DFT results

Crystal	Symmetry	Case	Theory	Result
Ti5In4Al	P4/mmm	-	SevenNet-l3i5 (machine-learned potential)	B0 105 GPa
TcCl3	R-3m	Fe substituting for Tc, 1 in 6	r2SCAN+D3(BJ)	total magnetic moment per cell 1 μ_B
Cs2LiCoC6N6	Fm-3m, cubic	neutral carbon interstitial (C_i), 32-atom simulation cell	DFT-PBEsol	total magnetic moment per cell 2 μ_B
Mg4AgGa5(110) surface	P4/mmm, tetragonal	film thickness 8.5 Å	DFT-r2SCAN	E_surf 0.74 J/m²